First-principles data

When the reaction Ru(acac)* + O* → Ru(CH3C(O)CHC(CH2)O)* + OH* on Ru(0001) (acac: acetylacetonate) is calculated with r2SCAN+rVV10//rev-vdW-DF2 (remark: the same calculation in rev-vdW-DF2 missed its lab check), the activation energy Ea (reference: reactants adsorbed separately) is 1.37 eV.

When a surface Al atom (bonded to 3 O, and to F of the adsorbate; 0.4 Å above the adsorbate-free surface's top heavy atom) beside intact adsorbed BF3 on clean (0001) face of Al2O3 in the alpha phase (coverage 0.73 per nm²) is calculated with HSE06 ΔSCF on r2SCAN+rVV10 geometries (remark: its lab check passed, but had no case like this; partly dissociated, with a bond stretched by over 18%), the XPS chemical shift of Al 2p3/2 from the substrate component is 0.63 eV.

When the reaction O-TaCl4* + H → O-TaCl3* + HCl (ligand's removal by a hydrogen atom; following O-H* + TaCl5 → O-TaCl4* + HCl; the grafted Ta is bonded to one O and one OH of the surface) on (101) surface of α-cristobalite SiO2 with 4.9 Q³ silanols per nm² (1.63 nm² cell) is calculated with RPBE//r2SCAN+rVV10 (remark: not checked against measurements), the E_rxn (non-interacting reactants to non-interacting products) is -1.15 eV, the energy change on going from infinitely separated reactants to surface-bound products, before any desorb is -0.62 eV and the energy change on desorption of the product molecule (adsorbed → gas) is -0.53 eV.

We ran ωB97M-V//r2SCAN+rVV10 on Hf(OEt)4 adsorbed on hydroxylated monoclinic ZrO2(-111), with 4.5 bridging OH per nm² (coverage 0.56 per nm², intact) (remark: not checked against measurements; counts from the monomer, though the vapour can be largely dimers; a bond of the surface opens) and found that its adsorption energy (negative if bound) is -4.46 eV.

We ran r²SCAN on O-deficient site (V_O) with added H close to the a-Al2O3/a-InGaZnO4 interface (1.5 Å into the amorphous InGaZnO4 from interface 1) (remark: one site in one model; the carrier is trapped on other atoms nearby; not checked against measurements) and found that its hydrogen binding energy (positive when bound, relative to the free atom) for a charge-conserving reaction at q = +1 is 3.05 eV.

When C_O-C_O in monoclinic HfO2 [P2_1/c, no. 14] (charge -2, on the O site with 4 Hf at 2.14 to 2.25 Å and the O site with 3 Hf at 2.04 to 2.14 Å) is calculated with r²SCAN (remark: such values missed their lab check, which had only other elements; the frozen core may make Hf's shifts 10 to 20% too large), the initial-state ΔEB(Hf 4f), defective minus perfect crystal, for a single atom 2.0 Å from the defect centre (lower signed value of 2 site types there) is -1.62 eV, the initial-state ΔEB(Hf 4f) w.r.t. perfect crystal (one atom at r = 2.0 Å from defect center, higher-valued of 2 site types at this r) is -1.32 eV, the initial-state Hf 4f core-level binding energy shift relative to the pristine crystal for an atom 2.4 Å from the defect center is -0.64 eV, the initial-state Hf 4f core-level binding energy shift relative to the pristine crystal for an atom 2.8 Å from the defect center is -0.75 eV and the initial-state Hf 4f core-level binding energy shift relative to the pristine crystal for an atom 2.9 Å from the defect center is -0.45 eV.

When one Ge atom filling a single Zr vacancy 4.3 Å beneath the Si-terminated (021) facet of ZrSi2 (axes c < a < b) is calculated with RPBE on rescaled rev-vdW-DF2 geometries (remark: the same calculation in rev-vdW-DF2 missed its lab check on pure metals; reference state: metastable, as a structure with a displaced host atom lies lower), the E_seg (vs. equivalent site 4.6 Å deep, negative when this site is preferred) is 0.11 eV.

We ran DD-PBE0 on HSE06 geometries on a vacancy of Ga in InGaZnO4 [P2/m] (Ga and Zn ordered in rows, charge 0, spin 1/2, about C1 symmetry, nucleus: In with 6 O at 2.12 to 2.34 Å, 2.34 Å from the atom with the most spin) (remark: the state is in doubt) and found that its ¹¹⁵In nuclear quadrupole coupling constant is 215 MHz and its spin-up minus spin-down electron count in the atom's Voronoi cell is 0.008 electrons.